Calculations on V_Sr^× in Sr2Rh4CuSb3 (P-4m2) (simulation box of 30 atoms) with PBEsol (remark: doubtful: it relaxed to a cell whose proportions differ from the given one's by over 8%) yield an electronic DOS in a window of about ±0.4 eV centered on the Fermi energy of 0.616 states/eV per atom.

With mBEEF, we obtain for C substituting for B (9-fold site) in HfNb2B4 (Immm) (1 in 20) an electronic DOS in a window of about ±0.4 eV centered on the Fermi energy of 0.192 states/eV per atom.